Boltzmann equation in PET-OMat, on a structure that the potential relaxed and DFT didn't run on lanthanum chromium tantalum oxide (La4Cr3TaO16) in No. 1, temperature: 600 finished: mean relative phonon linewidth at 600 K (BTE, machine-learning potential) = 14.82 %